Computed values

## ordered SnS1.5Se0.5 in Ima2, +1% biaxial strain in the (001) plane
DFT-PBE results
strain energy E_s: 0.999 meV per atom
mean in-plane normal stress in the tension-positive convention: 0.782 GPa

## CsVBr3 in P63/mmc, +1.5% biaxial strain in the (10-10) plane
SevenNet-l3i5 (machine-learned potential) results
remark: not the ground state
strain energy E_s: 1.110 meV per atom
mean in-plane normal stress in the tension-positive convention: 0.338 GPa

## Li2NiW2O8 in P-1, -0.5% biaxial strain in the (010) plane
MACE-MPA-0 (machine-learned potential) results
strain energy E_s: 0.350 meV per atom
mean in-plane normal stress in the tension-positive convention: -1.006 GPa

## WMoS2Se2 in P3m1, +3% biaxial strain in the (0001) plane, other dimensions held
GFN1-xTB (tight binding) results
strain energy E_s: 19.17 meV per atom
mean in-plane normal stress in the tension-positive convention: 5.290 GPa

## Ta2W2MoN5 in P3m1, +2.4% biaxial strain in the (0001) plane, other dimensions held
DFT-PBEsol results
remark: doubtful
strain energy E_s: 29.32 meV per atom

## beta-cristobalite silicon(IV) oxide in Fd-3m, -2% biaxial strain in the (110) plane
PW91 results
strain energy E_s: 10.40 meV per atom
mean in-plane normal stress in the tension-positive convention: -4.750 GPa

## Hg4GeS6 in Cc, -0.75% biaxial strain in the (001) plane
PET-OMAD-S+D3(BJ) (machine-learned potential) results
strain energy E_s: 0.625 meV per atom
mean in-plane normal stress in the tension-positive convention: -0.588 GPa

## TiBiFe2O6 in R3, +2.25% shear strain between [11-20] and [0001]
MACE-MPA-0 (machine-learned potential) results
remark: not the ground state
strain energy E_s: 0.429 meV per atom
shear stress σ_s: 0.516 GPa